DFT results

Compound; Symmetry; Functional; Result
ZnAl2; P-3m1; r2SCAN with the coupling to phonons; Sommerfeld coefficient γ (r2SCAN, SOC-corrected where applicable) 3.57 mJ/(mol K²)
Sc2InS4; Fd-3m; r2SCAN with the coupling to phonons; Sommerfeld coefficient γ (r2SCAN, SOC-corrected where applicable) 13.52 mJ/(mol K²)
Ta2Nb3Mo2; R-3m; Eliashberg theory (on r2SCAN's linear response, with PBEsol's spin-orbit correction); "Sommerfeld coefficient γ (r2SCAN, SOC-corrected where applicable) 27.19 mJ/(mol K²); anisotropic Eliashberg T_c (r2SCAN, with any spin-orbit correction) 4.2 K; electron-phonon coupling constant λ 0.66; isotropic Migdal–Eliashberg critical temperature 3.9 K; r2SCAN pairing gap variation over the Fermi surface, with spin-orbit correction if any 39 %; intrinsic London penetration depth from r²SCAN, with any correction for spin-orbit coupling 42 nm"
Y4Pt3Si; Pmm2; Eliashberg theory (on r2SCAN's linear response, with PBEsol's spin-orbit correction); "Sommerfeld coefficient γ (r2SCAN, SOC-corrected where applicable) 16.05 mJ/(mol K²); anisotropic Eliashberg T_c (r2SCAN, with any spin-orbit correction) 0.3 K; electron-phonon coupling constant λ 0.41; isotropic Migdal–Eliashberg critical temperature 0.2 K; intrinsic London penetration depth from r²SCAN, with any correction for spin-orbit coupling 73 nm; ξ_0 (clean limit, r2SCAN + any SOC correction) 1686 nm"
La5As4Br; I4/m; r2SCAN with the coupling to phonons; Sommerfeld coefficient γ (r2SCAN, SOC-corrected where applicable) 9.95 mJ/(mol K²)
Sc3In2Te6; C2/m; Eliashberg theory (on r2SCAN's linear response, with PBEsol's spin-orbit correction); "Sommerfeld coefficient γ (r2SCAN, SOC-corrected where applicable) 7.93 mJ/(mol K²); anisotropic Eliashberg T_c (r2SCAN, with any spin-orbit correction) 0.0 K; electron-phonon coupling constant λ 0.35; isotropic Migdal–Eliashberg critical temperature 0.0 K; λ × mean-squared phonon energy from r2SCAN (SOC correction included, if any) 57 meV²; logarithmic moment ω_log of the Eliashberg spectral function at the r2SCAN level, after any spin-orbit correction 9.0 meV"
YSc4O; Cmcm; r2SCAN with the coupling to phonons; Sommerfeld coefficient γ (r2SCAN, SOC-corrected where applicable) 17.31 mJ/(mol K²)
Ti2SiN; P6_3/mmc; r2SCAN with the coupling to phonons; Sommerfeld coefficient γ (r2SCAN, SOC-corrected where applicable) 3.74 mJ/(mol K²)
Sc4GeS3; I4/mmm; r2SCAN with the coupling to phonons; Sommerfeld coefficient γ (r2SCAN, SOC-corrected where applicable) 9.12 mJ/(mol K²)
FeSi-type TcSi; -; r2SCAN with the coupling to phonons; Sommerfeld coefficient γ (r2SCAN, SOC-corrected where applicable) 4.76 mJ/(mol K²)
MoB3; R-3m; r2SCAN with the coupling to phonons; Sommerfeld coefficient γ (r2SCAN, SOC-corrected where applicable) 1.33 mJ/(mol K²)
NiPdSi2; P2_1/m; r2SCAN with the coupling to phonons; Sommerfeld coefficient γ (r2SCAN, SOC-corrected where applicable) 3.75 mJ/(mol K²)